Within PBEsol, tetragonal Ba6GaInO10 in I-42m ((001) in-plane biaxial strain of +3%) is found to have a lowest optical phonon frequency at Γ (imaginary shown as negative) of -79.13 cm⁻¹.